Simulation summary

r2SCAN meta-GGA gives an O atom (bonded to 3 In and 1 Zn; 2.85 Å from the defect) at an O vacancy (charge 0; the missing O was bonded to 2 In and 2 Zn; nearest metals In at 2.1 Å, In at 2.1 Å, Zn at 2.5 Å, Zn at 2.6 Å and Ga at 3.7 Å) in amorphous InGaZnO4 of low density (5.24 g/cm³) (remark: not checked against measurements; a learned potential made the glass; includes a lasting rearrangement of the glass; with the core hole its sign may differ) an initial-state O 1s core-level binding energy shift relative to the O average in the defect-free film of 0.76 eV and a change in the atom's initial-state O 1s binding energy on introducing the defect of 0.24 eV.